According to DFT (r2SCAN), Pd2Pt8Sb (C2/m) has an absorptive part of the interband relative permittivity at 0.5 eV of 158, an absorptive part of the interband relative permittivity at 0.75 eV of 94, an absorptive part of the interband relative permittivity at 1 eV of 69, an absorptive part of the interband relative permittivity at 1.25 eV of 46, an absorptive part of the interband relative permittivity at 1.5 eV of 37 and an absorptive part of the interband relative permittivity at 2 eV of 24. At the DFT (r2SCAN) level, orthorhombic W3Ni2Ir2 (Cmmm) shows an absorptive part of the interband relative permittivity at 0.5 eV of 76, an absorptive part of the interband relative permittivity at 0.75 eV of 55, an absorptive part of the interband relative permittivity at 1 eV of 46, an absorptive part of the interband relative permittivity at 1.25 eV of 41, an absorptive part of the interband relative permittivity at 1.5 eV of 46 and an absorptive part of the interband relative permittivity at 2 eV of 33. According to DFT (r2SCAN), cubic PtRh2S4 (Fd-3m) has an absorptive part of the interband relative permittivity at 0.5 eV of 39, an absorptive part of the interband relative permittivity at 0.75 eV of 14, an absorptive part of the interband relative permittivity at 1 eV of 5.2, an absorptive part of the interband relative permittivity at 1.25 eV of 5.8, an absorptive part of the interband relative permittivity at 1.5 eV of 9.5 and an absorptive part of the interband relative permittivity at 2 eV of 19. According to DFT (r2SCAN), tetragonal Pt12ZnIn3 (P4/mmm) has an absorptive part of the interband relative permittivity at 3 eV of 14 and an absorptive part of the interband relative permittivity at 5 eV of 6.7. At the DFT (r2SCAN) level, tetragonal SrPt2Cd4 (P4_2/mnm) shows an absorptive part of the interband relative permittivity at 3 eV of 11 and an absorptive part of the interband relative permittivity at 5 eV of 3.7. According to DFT (r2SCAN), orthorhombic Sc4GeCSb (Cmcm) has an absorptive part of the interband relative permittivity at 3 eV of 13 and an absorptive part of the interband relative permittivity at 5 eV of 8.3. At the DFT (r2SCAN) level, orthorhombic HfZr2PdCu2Al3 (Amm2) shows an absorptive part of the interband relative permittivity at 0.5 eV of 37, an absorptive part of the interband relative permittivity at 0.75 eV of 42, an absorptive part of the interband relative permittivity at 1 eV of 36, an absorptive part of the interband relative permittivity at 1.25 eV of 35, an absorptive part of the interband relative permittivity at 1.5 eV of 27 and an absorptive part of the interband relative permittivity at 2 eV of 20. At the DFT (r2SCAN) level, MoPdPt14 (P4/mmm) shows an absorptive part of the interband relative permittivity at 3 eV of 11 and an absorptive part of the interband relative permittivity at 5 eV of 4.9. According to DFT (r2SCAN), monoclinic Sr2PdAl2 (C2/c) has an absorptive part of the interband relative permittivity at 0.5 eV of 57, an absorptive part of the interband relative permittivity at 0.75 eV of 31, an absorptive part of the interband relative permittivity at 1 eV of 30, an absorptive part of the interband relative permittivity at 1.25 eV of 29, an absorptive part of the interband relative permittivity at 1.5 eV of 20 and an absorptive part of the interband relative permittivity at 2 eV of 15. At the DFT (r2SCAN) level, tetragonal Sc4Ni5Zn (P4/mmm) shows an absorptive part of the interband relative permittivity at 0.5 eV of 82, an absorptive part of the interband relative permittivity at 0.75 eV of 32, an absorptive part of the interband relative permittivity at 1 eV of 17, an absorptive part of the interband relative permittivity at 1.25 eV of 14, an absorptive part of the interband relative permittivity at 1.5 eV of 10 and an absorptive part of the interband relative permittivity at 2 eV of 9.1. At the DFT (r2SCAN) level, orthorhombic Ta6Mo5Si (Immm) shows an absorptive part of the interband relative permittivity at 3 eV of 22 and an absorptive part of the interband relative permittivity at 5 eV of 17. According to DFT (r2SCAN), monoclinic Mg4Ag5Au (C2/m) has an absorptive part of the interband relative permittivity at 0.5 eV of 74, an absorptive part of the interband relative permittivity at 0.75 eV of 32, an absorptive part of the interband relative permittivity at 1 eV of 13, an absorptive part of the interband relative permittivity at 1.25 eV of 7.1, an absorptive part of the interband relative permittivity at 1.5 eV of 6.5 and an absorptive part of the interband relative permittivity at 2 eV of 11. According to DFT (r2SCAN), monoclinic CaPtP2 (P2/m) has an absorptive part of the interband relative permittivity at 3 eV of 12 and an absorptive part of the interband relative permittivity at 5 eV of 8.0. According to DFT (r2SCAN), cubic Ho4FeGa12 (Im-3m) has an absorptive part of the interband relative permittivity at 0.5 eV of 107, an absorptive part of the interband relative permittivity at 0.75 eV of 57, an absorptive part of the interband relative permittivity at 1 eV of 52, an absorptive part of the interband relative permittivity at 1.25 eV of 42, an absorptive part of the interband relative permittivity at 1.5 eV of 37 and an absorptive part of the interband relative permittivity at 2 eV of 26. At the r2SCAN+rVV10 level, trigonal Sr2LaSb2 (P-3m1) shows an absorptive part of the interband relative permittivity at 0.5 eV of 9.0, an absorptive part of the interband relative permittivity at 0.75 eV of 6.3, an absorptive part of the interband relative permittivity at 1 eV of 4.9, an absorptive part of the interband relative permittivity at 1.25 eV of 3.2, an absorptive part of the interband relative permittivity at 1.5 eV of 2.1 and an absorptive part of the interband relative permittivity at 2 eV of 8.0. At the DFT (r2SCAN) level, orthorhombic Hf2TiAl (Pmma) shows an absorptive part of the interband relative permittivity at 0.5 eV of 53, an absorptive part of the interband relative permittivity at 0.75 eV of 44, an absorptive part of the interband relative permittivity at 1 eV of 42, an absorptive part of the interband relative permittivity at 1.25 eV of 33, an absorptive part of the interband relative permittivity at 1.5 eV of 37 and an absorptive part of the interband relative permittivity at 2 eV of 23. According to r2SCAN+rVV10, monoclinic Y4PI5 (C2/m) has an absorptive part of the interband relative permittivity at 0.5 eV of 13, an absorptive part of the interband relative permittivity at 0.75 eV of 8.0, an absorptive part of the interband relative permittivity at 1 eV of 3.4, an absorptive part of the interband relative permittivity at 1.25 eV of 3.2, an absorptive part of the interband relative permittivity at 1.5 eV of 6.9 and an absorptive part of the interband relative permittivity at 2 eV of 8.4. According to DFT (r2SCAN), Ti2IrPtCu2In2 (P-4m2) has an absorptive part of the interband relative permittivity at 0.5 eV of 8.2, an absorptive part of the interband relative permittivity at 0.75 eV of 2.7, an absorptive part of the interband relative permittivity at 1 eV of 14, an absorptive part of the interband relative permittivity at 1.25 eV of 34, an absorptive part of the interband relative permittivity at 1.5 eV of 30 and an absorptive part of the interband relative permittivity at 2 eV of 22. According to DFT (r2SCAN), L10 PdPt has an absorptive part of the interband relative permittivity at 0.5 eV of 95, an absorptive part of the interband relative permittivity at 0.75 eV of 65, an absorptive part of the interband relative permittivity at 1 eV of 48, an absorptive part of the interband relative permittivity at 1.25 eV of 38, an absorptive part of the interband relative permittivity at 1.5 eV of 31 and an absorptive part of the interband relative permittivity at 2 eV of 19. According to DFT (r2SCAN), orthorhombic Zr4Ti (Ibam) has an absorptive part of the interband relative permittivity at 3 eV of 19 and an absorptive part of the interband relative permittivity at 5 eV of 8.8. According to DFT (r2SCAN), rhombohedral Pd6Ag2BP (R-3) has an absorptive part of the interband relative permittivity at 3 eV of 12 and an absorptive part of the interband relative permittivity at 5 eV of 6.3. At the DFT (r2SCAN) level, orthorhombic Sr2Ga3 (Fdd2) shows an absorptive part of the interband relative permittivity at 3 eV of 10 and an absorptive part of the interband relative permittivity at 5 eV of 4.8. At the DFT (r2SCAN) level, cubic LiY3S4 (Pm-3m) shows an absorptive part of the interband relative permittivity at 0.5 eV of 0.22, an absorptive part of the interband relative permittivity at 0.75 eV of 0.14, an absorptive part of the interband relative permittivity at 1 eV of 0.15, an absorptive part of the interband relative permittivity at 1.25 eV of 0.28, an absorptive part of the interband relative permittivity at 1.5 eV of 2.3 and an absorptive part of the interband relative permittivity at 2 eV of 1.4. According to DFT (r2SCAN), Nb3AuC2 (P63/mmc) has an absorptive part of the interband relative permittivity at 0.5 eV of 100, an absorptive part of the interband relative permittivity at 0.75 eV of 59, an absorptive part of the interband relative permittivity at 1 eV of 34, an absorptive part of the interband relative permittivity at 1.25 eV of 35, an absorptive part of the interband relative permittivity at 1.5 eV of 36 and an absorptive part of the interband relative permittivity at 2 eV of 20.